First-principles data

| Crystal | Case | Method | Remark | Result |
|---|---|---|---|---|
| reaction Ru(chd)(CO)3* + O* → Ru(cyclo[CH2CHCHCHCHCH])(CO)3* + OH* on Ru(10-11) | chd: 1,3-cyclohexadiene | optB88-vdW//rev-vdW-DF2 | this method puts whole depositions too far uphill; an adsorbate's ring lies on the surface, and has nearly left its metal | ΔEr (each adsorbed species calculated separately) -0.25 eV |
| reaction Al(N(CH3)2)(acac)* → Al(N(CH3)2)* + acac* on Al-terminated NiAl(100) | acac: acetylacetonate | optB88-vdW//rev-vdW-DF2 | this method puts whole depositions too far uphill | ΔEr (each adsorbed species calculated separately) 0.08 eV |
| porous OSG low-k dielectric (SiCOH) with Si:CH3 = 3:2 (represented by Si27C18O45H54) | reaction Si-CH3 + H2S → Si-SH + CH4 of one molecule with one Si-CH3 bond, at one 1.84 Å bond picked as typical, with the attacked Si bonded to 3 O and 1 C, and the leaving C to 3 H and 1 Si at angles of 110°, 111° and 111° to the bond | rev-vdW-DF2 on r2SCAN+rVV10 geometries | the same calculation in r2SCAN+rVV10 missed its lab check on reaction energies; the glass is a bond-switching model | energy of reaction (referenced to the free gas and pristine glass, with the byproduct desorbed to the gas phase, negative when favorable) -0.61 eV |
| conversion of adsorbed 1,5-cyclooctadiene into cyclo[CH2CH2CHCHCH2CHCHCH]* and H* on Rh(100) | cod: 1,5-cyclooctadiene | r2SCAN+rVV10//rev-vdW-DF2 | not checked against measurements | ΔEr (each adsorbed species calculated separately) -0.64 eV |
| the reaction Si2H6* + I* → SiH3SiH2* + HI* on Mo(321) precovered with 5.4 I per nm² | 1.11 nm² cell | RPBE//rev-vdW-DF2 | not checked against measurements; the layer rearranges into a higher form than its reference, and a lower one may exist; an adsorbed state may be short-lived; it may split as it lands; an adsorbate has partly split | ΔEr (each adsorbed species calculated separately) -0.14 eV |
| Si(100)-(2×1), with one H on each dimer atom | etch step (*Si)2(*SiH)Si• + F2(g) → (*Si)2(*SiH)SiF + F(g) (the dangling bond taking F from F2), 1.18 nm² cell | HSE06-D3(BJ)//r2SCAN+rVV10 with a ωB97M-V cluster correction | not checked against measurements; other bonds change too | net energy change from isolated reactants to isolated products -4.35 eV; reaction energy before product desorption (relative to isolated reactants) -8.29 eV; desorption energy of the gas-phase product 3.94 eV |
| SiOCH(CH3)2* dissociation into CH3CH(CH3)O* and Si* on the Si/Ti-terminated Ti5Si3(0001) surface | - | rev-vdW-DF2 | not checked against measurements; the program warned about an electronic state | ΔEr (each adsorbed species calculated separately) -1.31 eV |
| the reaction CH3CHCH* → CH2CHCH* + H* on Al-terminated Ni2Al3(10-11) | - | optB88-vdW//rev-vdW-DF2 | not checked against measurements | ΔEr (each adsorbed species calculated separately) -0.37 eV |